{"compound": "monoclinic CaYIr2Ga", "space_group": "C2", "system": "neutral Ga vacancy (VGa), 35-atom cell", "method": "optPBE-vdW", "electronic DOS in a window of about ±0.4 eV centered on the Fermi energy [states/eV per atom]": 0.481}
{"compound": "monoclinic CdSn2I6", "space_group": "C2/m", "system": "sheet, 1 layer", "method": "r²SCAN+D3(BJ)-ATM", "electron affinity (EA) [eV]": 3.7}
{"compound": "monoclinic YSeO3F(010) surface", "space_group": "P2_1/m", "system": "10.5 Å film", "method": "HSE", "electron affinity (EA) [eV]": 2.1}
{"compound": "tetragonal Si8C2Sn5Ge", "space_group": "I-42m", "method": "GGA-PBEsol", "remark": "doubtful: the cell and its end members may not have kept one structure", "mixing enthalpy with respect to P-4m2 Si4CGe3 and P-4m2 Si4CSn3 [meV atom⁻¹]": 12.45}
{"compound": "orthorhombic VRuCoPt", "space_group": "Pmmm", "method": "HSE", "electronic DOS in a window of about ±0.4 eV centered on the Fermi energy [states/eV per atom]": 0.381}
{"compound": "Zr4PtCu", "system": "(100) film, about 10 Å thick, with Nb for the outermost Zr", "method": "HSE", "WF [eV]": 3.9}
{"compound": "Zr2TiC2", "space_group": "C2/m", "method": "GGA-PBEsol", "electronic DOS in a window of about ±0.4 eV centered on the Fermi energy [states/eV per atom]": 0.511}
{"compound": "monoclinic Zr2CoGe(010) surface", "space_group": "P2_1/m", "system": "11.2 Å film", "method": "GGA-PBEsol", "surface energy [J/m²]": 2.0}